Computed values

When rutile-type IrO2 (under biaxial strain of -1.5% in the (001) plane) is calculated with PBE, the strain perpendicular to the (001) plane is 0.942 %.
We ran PBE on tetragonal Cr3P (I-4) (under biaxial strain of +0.5% in the (001) plane) (remark: doubtful) and found that its strain perpendicular to the (001) plane is -0.408 %.
When SrCu2O3 (Cmmm) (-3% biaxial strain in the (001) plane) is calculated with PBE (remark: doubtful), the strain perpendicular to the (001) plane is 2.400 %.
When tetragonal In2GaAs3 (I-4m2) (under biaxial strain of +1.2% in the (001) plane) is calculated with PBEsol, the strain perpendicular to the (001) plane is -1.294 %.
We ran r²SCAN on CuAu-ordered Ga2AsSb (P-4m2) (-1.2% biaxial strain in the (001) plane) and found that its strain perpendicular to the (001) plane is 1.010 %.
We ran PBEsol on tetragonal AuSn2 (I4/mmm) (under biaxial strain of -2.4% in the (001) plane) and found that its strain perpendicular to the (001) plane is 2.895 %.
When Ni6MgAlC2 (P4/mmm) (+3% biaxial strain in the (001) plane) is calculated with PBE, the strain perpendicular to the (001) plane is -1.846 %.
When Mn2Fe2Co10NiPd (I4/mmm) (+2% biaxial strain in the (001) plane) is calculated with PBEsol, the strain perpendicular to the (001) plane is -2.424 %.
When tetragonal YSc2AlN4 (I-4m2) (under biaxial strain of +0.75% in the (001) plane) is calculated with PBEsol, the strain perpendicular to the (001) plane is -0.410 %.
We ran PBEsol on tetragonal ordered Ni3Ga0.5Al0.5 (P4/mmm) (under biaxial strain of +1% in the (001) plane) and found that its strain perpendicular to the (001) plane is -1.292 %.
We ran PBE on tetrataenite (NiFe) (under biaxial strain of +0.5% in the (001) plane) and found that its strain perpendicular to the (001) plane is -0.498 %.
We ran PBEsol on anatase TiO2 (under biaxial strain of -2% in the (001) plane) and found that its strain perpendicular to the (001) plane is 3.327 %.